Computed values

Formula  Space group  System  Theory  Result
(110) AlGa₂Ni₃ surface  P4/mmm  8.1 Å thick film  r2SCAN+rVV10  surface energy γ 1.63 J/m^2
Cr3Si-type Mo₃Si  -  -  BLYP  average DOS within approximately ±0.4 eV of the Fermi level 0.497 states/eV per atom